DFT results

Task: estimate the EAM (force field) result for a (110)-oriented CoPd2Ni surface (Pmmm, orthorhombic) (8.5 Å thick film).
Answer: γ_surf 1.61 J/m2